{"formula": "Li2NiF4", "sg": "I4/mmm, tetragonal", "xc": "harmonic phonons (r²SCAN+U, with PBE+U's Born charges)", "r2SCAN+U frequency of the lowest zone-center optical mode (imaginary reported as negative) [cm^-1]": 158, "ω_max(Γ) (r2SCAN+U, no LO-TO splitting) [cm^-1]": 468, "lowest phonon frequency at cell-doubling wave vectors (r2SCAN+U, negative if imaginary) [cm^-1]": 100, "lowest phonon frequency ω_min in r2SCAN+U (negative if imaginary, otherwise set to 0) [cm^-1]": 0, "phonon ω_max (r2SCAN+U) [cm^-1]": 609, "⟨ω_ph⟩ (r2SCAN+U) [cm^-1]": 293}
{"formula": "Li2CrF6", "sg": "P42/mnm", "xc": "harmonic phonons (r²SCAN+U, with PBEsol+U's Born charges)", "r2SCAN+U frequency of the lowest zone-center optical mode (imaginary reported as negative) [cm^-1]": -253, "ω_max(Γ) (r2SCAN+U, no LO-TO splitting) [cm^-1]": 710, "lowest phonon frequency at cell-doubling wave vectors (r2SCAN+U, negative if imaginary) [cm^-1]": -251, "lowest phonon frequency ω_min in r2SCAN+U (negative if imaginary, otherwise set to 0) [cm^-1]": -253, "phonon ω_max (r2SCAN+U) [cm^-1]": 714}